Simulation summary

rearranged form of bare monoclinic HfO2(001), then modified (O replaced by S: 0.9 per nm²), recoil ejection of HfS from the surface, kick along the outward normal to the group HfS as a whole with ligands that it shared with its neighbours, which has 5 Hf-O and 2 S-Hf bonds to the surface and whose Hf lies 0.88 Å below the highest atom, 1.06 nm² cell at 0 K, one trajectory after a recoil of 21.61 eV, the departing fragment being the kicked atoms with any ligands that hung on them, less any that have broken away by r2SCAN molecular dynamics -> restoring force on the departing fragment at 13.28 fs 5.86 eV/Å, restoring force on the departing fragment at 24.08 fs 5.78 eV/Å, restoring force on the departing fragment at 37.79 fs 5.36 eV/Å, restoring force on the departing fragment at 52.39 fs 4.77 eV/Å, restoring force on the departing fragment at 68.07 fs 6.70 eV/Å, restoring force on the departing fragment at 88.67 fs 7.96 eV/Å
oxygen-modified monolayer MoS₂ with 5.7 O per nm², recoil ejection of SO2 from the surface, SO₂ given 3.316 eV along the outward surface normal as one unit, bound by 2 S-O and 1 S-Mo bonds, S 1.18 Å beneath the top atom, 1.40 nm² cell, T = 0 K, one MD run, leaving fragment counted as the kicked atoms and any ligands that stayed on them, without those that detached by r2SCAN molecular dynamics (remark: may be off, as the trajectory didn't conserve energy well) -> restoring force on the departing fragment at 18.86 fs 4.78 eV/Å, restoring force on the departing fragment at 51.03 fs -0.14 eV/Å, restoring force on the departing fragment at 102.03 fs -0.67 eV/Å, restoring force on the departing fragment at 153.03 fs 1.95 eV/Å
initially bare monoclinic ZrO2(-111), then modified (O replaced by 2 F: 0.8 per nm²), recoil ejection of ZrF from the surface, kick along the outward normal to the group ZrF as a whole with ligands that it shared with its neighbours, which has 5 Zr-O, 1 Zr-F and 1 F-Zr bonds to the surface and whose Zr lies 1.15 Å below the highest atom, 1.33 nm² cell at 0 K, one trajectory after a recoil of 21.11 eV, the departing fragment being the kicked atoms with any ligands that hung on them, less any that have broken away by r2SCAN molecular dynamics (remark: may be off, as the trajectory didn't conserve energy well) -> restoring force on the departing fragment at 8.81 fs 5.81 eV/Å, restoring force on the departing fragment at 18.42 fs 7.20 eV/Å, restoring force on the departing fragment at 29.01 fs 7.56 eV/Å, restoring force on the departing fragment at 39.51 fs 7.89 eV/Å, restoring force on the departing fragment at 55.5 fs 7.82 eV/Å, restoring force on the departing fragment at 75.87 fs 0.83 eV/Å